Computed values

ScMnFeCo3 (R3m) | PBEsol+DMFT | max. long-lived d moment (PM state) 3.734 Bohr magnetons | max. d-shell μ$_{inst}$ 3.853 Bohr magnetons
LuCoH$_{6}$ (R-3m) | PBEsol+DMFT | max. long-lived d moment (PM state) 0.000 Bohr magnetons | max. d-shell μ$_{inst}$ 1.233 Bohr magnetons
delta-titanium mononitride | PBEsol+DMFT | max. long-lived d moment (PM state) 0.084 Bohr magnetons | max. d-shell μ$_{inst}$ 1.426 Bohr magnetons | quasiparticle mass renormalisation 1.185
CsNbS$_{2}$ (P-6m2) | PBEsol+DMFT | max. long-lived d moment (PM state) 0.085 Bohr magnetons | max. d-shell μ$_{inst}$ 1.670 Bohr magnetons
ZrPdAl (P63/mmc) | PBEsol+DMFT | max. long-lived d moment (PM state) 0.000 Bohr magnetons | max. d-shell μ$_{inst}$ 0.834 Bohr magnetons | quasiparticle mass renormalisation 1.009
La$_{2}$Rh$_{3}$Au (R-3m), fixed La$_{2}$Rh$_{3}$Ni cell | PBEsol+DMFT | max. long-lived d moment (PM state) 0.055 Bohr magnetons | max. d-shell μ$_{inst}$ 1.215 Bohr magnetons | quasiparticle mass renormalisation 1.087
FePdCu$_{2}$ (P4mm), uniaxial strain ∥ [100]: -2% | PBEsol+DMFT | max. long-lived d moment (PM state) 2.583 Bohr magnetons | max. d-shell μ$_{inst}$ 2.770 Bohr magnetons
PdRuF$_{6}$ (R-3), -1% biaxial strain parallel to (0001) | PBEsol+DMFT | max. long-lived d moment (PM state) 1.873 Bohr magnetons | max. d-shell μ$_{inst}$ 2.083 Bohr magnetons
Ca$_{4}$Ni (Pm-3m) | PBEsol+DMFT | max. long-lived d moment (PM state) 0.013 Bohr magnetons | max. d-shell μ$_{inst}$ 0.774 Bohr magnetons | quasiparticle mass renormalisation 1.011
TiAg (Pmma), +1.2% biaxial strain parallel to (010) | PBEsol+DMFT | max. long-lived d moment (PM state) 0.655 Bohr magnetons | max. d-shell μ$_{inst}$ 1.796 Bohr magnetons | quasiparticle mass renormalisation 1.605
VNbMoP$_{3}$ (R3), -0.8% biaxial strain parallel to (0001) | PBEsol+DMFT | max. long-lived d moment (PM state) 0.196 Bohr magnetons | max. d-shell μ$_{inst}$ 1.850 Bohr magnetons | quasiparticle mass renormalisation 1.174
Nb$_{3}$W$_{5}$ (Im-3m) | PBEsol+DMFT | max. long-lived d moment (PM state) 0.000 Bohr magnetons | max. d-shell μ$_{inst}$ 1.700 Bohr magnetons | quasiparticle mass renormalisation 1.024
Pb$_{2}$FeNbO$_{6}$ (Fm-3m) | PBEsol+DMFT (remark: not the ground state) | max. long-lived d moment (PM state) 4.677 Bohr magnetons | max. d-shell μ$_{inst}$ 4.707 Bohr magnetons
Ti$_{3}$Mo$_{2}$Si$_{2}$C$_{7}$ (R3m) | PBEsol+DMFT | max. long-lived d moment (PM state) 0.184 Bohr magnetons | max. d-shell μ$_{inst}$ 1.743 Bohr magnetons | quasiparticle mass renormalisation 1.168
MoRhPt (I4mm) | PBEsol+DMFT | max. long-lived d moment (PM state) 0.143 Bohr magnetons | max. d-shell μ$_{inst}$ 1.773 Bohr magnetons | quasiparticle mass renormalisation 1.123
LaRh$_{2}$PtB (P4/mmm) | PBEsol+DMFT | max. long-lived d moment (PM state) 0.043 Bohr magnetons | max. d-shell μ$_{inst}$ 1.202 Bohr magnetons | quasiparticle mass renormalisation 1.069
Hf$_{2}$IrCo$_{3}$ (R-3m) | PBEsol+DMFT | max. long-lived d moment (PM state) 0.414 Bohr magnetons | max. d-shell μ$_{inst}$ 1.513 Bohr magnetons | quasiparticle mass renormalisation 1.510
CoPt$_{5}$Cu$_{6}$ (P-62m) | PBEsol+DMFT | max. long-lived d moment (PM state) 1.369 Bohr magnetons | max. d-shell μ$_{inst}$ 1.784 Bohr magnetons | quasiparticle mass renormalisation 2.138
CoSi (cobalt monosilicide) (Immm), +3.38% [010]/[001] shear strain | PBEsol+DMFT | max. long-lived d moment (PM state) 0.126 Bohr magnetons | max. d-shell μ$_{inst}$ 1.326 Bohr magnetons | quasiparticle mass renormalisation 1.322
Mg$_{2}$NiAg (Fm-3m), fixed Mg$_{2}$PtAg cell | PBEsol+DMFT | max. long-lived d moment (PM state) 0.079 Bohr magnetons | max. d-shell μ$_{inst}$ 0.870 Bohr magnetons | quasiparticle mass renormalisation 1.210
TaNiIr$_{2}$ (I-4m2) | PBEsol+DMFT | max. long-lived d moment (PM state) 0.141 Bohr magnetons | max. d-shell μ$_{inst}$ 1.067 Bohr magnetons | quasiparticle mass renormalisation 1.160
TiMoSi$_{3}$C$_{5}$ (P3m1) | PBEsol+DMFT | max. long-lived d moment (PM state) 0.185 Bohr magnetons | max. d-shell μ$_{inst}$ 1.757 Bohr magnetons | quasiparticle mass renormalisation 1.112
TiAg$_{5}$ (P4/mmm) | PBEsol+DMFT | max. long-lived d moment (PM state) 0.594 Bohr magnetons | max. d-shell μ$_{inst}$ 1.776 Bohr magnetons | quasiparticle mass renormalisation 1.360
CaNi$_{2}$Al (R-3m) | PBEsol+DMFT | max. long-lived d moment (PM state) 0.054 Bohr magnetons | max. d-shell μ$_{inst}$ 0.927 Bohr magnetons | quasiparticle mass renormalisation 1.212
Ba2LaRuO6 (R-3), -0.75% biaxial strain in the (0001) plane | PBEsol+DMFT (remark: not the ground state) | max. long-lived d moment (PM state) 2.382 Bohr magnetons | max. d-shell μ$_{inst}$ 2.696 Bohr magnetons
Ni3Si (Pm-3m) | PBEsol+DMFT | max. long-lived d moment (PM state) 0.071 Bohr magnetons | max. d-shell μ$_{inst}$ 1.002 Bohr magnetons | quasiparticle mass renormalisation 1.479
PtPdIn (C2/m), +5.4% [010]/[001] shear strain | PBEsol+DMFT | max. long-lived d moment (PM state) 0.016 Bohr magnetons | max. d-shell μ$_{inst}$ 0.695 Bohr magnetons | quasiparticle mass renormalisation 1.013
NbNi$_{2}$Al (P6$_{3}$/mmc) | PBEsol+DMFT | max. long-lived d moment (PM state) 0.085 Bohr magnetons | max. d-shell μ$_{inst}$ 1.756 Bohr magnetons | quasiparticle mass renormalisation 1.267
A15 V$_{3}$Ir (Pm-3n), +3.6% biaxial strain parallel to (111) | PBEsol+DMFT | max. long-lived d moment (PM state) 0.167 Bohr magnetons | max. d-shell μ$_{inst}$ 1.869 Bohr magnetons | quasiparticle mass renormalisation 1.249
TiS (P-6m2) | PBEsol+DMFT | max. long-lived d moment (PM state) 0.027 Bohr magnetons | max. d-shell μ$_{inst}$ 1.575 Bohr magnetons | quasiparticle mass renormalisation 1.241
Sc$_{2}$TiN$_{2}$ (R-3m) | PBEsol+DMFT | max. long-lived d moment (PM state) 0.065 Bohr magnetons | max. d-shell μ$_{inst}$ 1.418 Bohr magnetons | quasiparticle mass renormalisation 1.039
TaCo$_{2}$Al (Fm-3m), -2.25% biaxial strain in (001), no Poisson relaxation | PBEsol+DMFT | max. long-lived d moment (PM state) 0.437 Bohr magnetons | max. d-shell μ$_{inst}$ 1.435 Bohr magnetons | quasiparticle mass renormalisation 1.765